Computed values

Q: What does HSE06 ΔSCF on r²SCAN geometries give for an O vacancy in zircon (ZrSiO4) (charge +2, atom: Zr with 7 O at 2.01 to 2.29 Å, 2.3 Å from the defect) (remark: such values missed their lab check, which had only other elements)?
A: The ΔE_B(Zr 3d) relative to the perfect crystal is 0.77 eV.

Task: estimate the optB88-vdW//rev-vdW-DF2 result for the reaction AlH(N(CH3)2)2* → AlH(N(CH3)2)* + N(CH3)2* on Al/Rh-terminated RhAl(110) (remark: this method puts whole depositions too far uphill).
Answer: ΔE_r (each adsorbed species calculated separately) 0.70 eV

Q: What does ωB97M-V//r²SCAN+rVV10 give for tricarbonyl(1,3-cyclohexadiene)ruthenium adsorbed on hydroxylated monoclinic ZrO2(-111), with 4.5 bridging OH per nm² (adsorbed without dissociation, 0.75/nm²) (remark: not checked against measurements)?
A: The adsorption energy (negative if bound) is -0.88 eV.

Task: estimate the r²SCAN with HSE06 band edges + a hydrogenic model with r²SCAN's band mass result for the H interstitial in tetragonal BaTiO3 (remark: the perfect host is probably unstable at 0 K; a lower state may be missing; the host's gap is unsure).
Answer: (1+/0) charge transition level above the VBM 3.31 eV and (1+/0) charge transition level below the CBM 0.00 eV